DFT results

We ran r²SCAN with HSE06's shift on a-Ge18Sb8Se74 (remark: a learned potential made the glass; this method failed a lab check: Tauc gap, between like materials) and found that its theoretical E_Tauc is 1.73 eV. When a-Ge23Se60Si17 is calculated with r²SCAN with HSE06's shift (remark: a learned potential made the glass), the index of refraction at 1550 nm is 2.589. We ran r2SCAN on a-Zn0.31Si0.29In0.2W0.2O1.79 (remark: a learned potential made the glass) and found that its static dielectric constant ε_0 is 8.93. When a-Ge25Sb20Se39Te16 is calculated with r²SCAN+rVV10 (remark: a learned potential made the glass), the density (d) is 5.127 g/cm^3, the Young's modulus (Y) is 22.5 GPa, the mean number of nearest neighbours is 2.76, the mean bond length ⟨d⟩ is 2.608 Å and the formation energy is -0.0952 eV/atom. When a-Al0.57Si0.43OxNy (N/(N+O) = 0.28) is calculated with r2SCAN (remark: a learned potential made the glass), the static dielectric constant ε_0 is 7.47. We ran r²SCAN with HSE06's shift on a-Ge42Sb26Te32 (remark: a learned potential made the glass) and found that its index of refraction at 1550 nm is 5.361. When a-Zr0.37La0.36Hf0.27OxNy (N/(N+O) = 0.1) is calculated with r2SCAN (remark: a learned potential made the glass), the static dielectric constant ε_0 is 22.9. We ran r²SCAN with HSE06's shift on a-Ag15Ge19S66 (remark: a learned potential made the glass) and found that its index of refraction at 1550 nm is 2.365. We ran r²SCAN+rVV10 on a-Si0.69Y0.17La0.14O1.845 (remark: a learned potential made the glass) and found that its density (d) is 3.462 g/cm^3, its Young's modulus (Y) is 77.1 GPa, its mean coordination of the cations is 4.78, its mean bond length ⟨d⟩ is 1.953 Å and its formation energy is -3.23 eV/atom. When a-As27Ge18Se15.4Te39.6 is calculated with a learned potential, the mass per unit volume is 4.933 g/cm^3, the total atom concentration is 30.95 atoms/nm³ and the mean number of nearest neighbours per atom is 2.686. We ran r²SCAN+rVV10 on a-As50In11Te39 (remark: a learned potential made the glass) and found that its density (d) is 5.419 g/cm^3, its Young's modulus (Y) is 24.7 GPa, its mean number of nearest neighbours is 2.89, its mean bond length ⟨d⟩ is 2.664 Å and its formation energy is 0.00657 eV/atom. We ran r²SCAN with HSE06's shift on a-Zn0.75W0.14In0.11O1.335 (remark: a learned potential made the glass) and found that its index of refraction at 633 nm is 2.052.